Al2 La2 Sn1 (space group Cmcm) / r²SCAN / heat of formation: -0.7 eV per atom
Ge1 Ru1 Yb1 (space group P4/nmm) / r²SCAN / heat of formation: -0.7 eV per atom
NaH2I3 (space group Cmc21) / r²SCAN+rVV10 / heat of formation: -0.4 eV per atom
SiO2 (space group Pmma) / r²SCAN / heat of formation: -3.0 eV per atom; vs experimental value: SiO2 (amorphous): formation enthalpy = -903.49 kJ/mol (298.15 K)
C1 Pd1 Ti3 (space group I4/mcm) / r²SCAN / heat of formation: -0.7 eV per atom
Y4RuRh2 (space group I4/mmm) / r²SCAN / heat of formation: -0.6 eV per atom
Mg1 Sc4 Y1 (space group P4/mmm) / r²SCAN / heat of formation: 0.0 eV per atom
DyCo(CN)6 (space group P63/mmc) / r²SCAN / heat of formation: -0.1 eV per atom
Sr2CuGeSi2 (space group Fmmm) / r²SCAN / heat of formation: -0.6 eV per atom
As2 Ni7 Sb1 (space group I4/mmm) / r²SCAN / heat of formation: -0.2 eV per atom
Ca1 In6 Ni6 (space group Immm) / r²SCAN / heat of formation: -0.2 eV per atom
Cl6 K3 Pu1 (space group R-3) / r²SCAN+rVV10 / heat of formation: -2.4 eV per atom